DFT results

| crystal | space group | functional | daylight transmittance of a 10 nm film [%] |
|---|---|---|---|
| CaPtN | P42/mmc | r²SCAN | 57 |
| Br4NaTe | Cccm | r2SCAN+rVV10 | 69 |
| As2Cu2LaO4Se2 | C2/m | r²SCAN | 61 |
| InN2Sc4Si | P-6m2 | r²SCAN | 32 |
| S2SnTi | R-3m | r²SCAN | 39 |
| Ag4Se2Te3 | C2/m | r2SCAN+rVV10 | 46 |
| SmAsSe | P4/nmm | r²SCAN | 60 |
| KSe6Th2 | Immm | r2SCAN+rVV10 | 70 |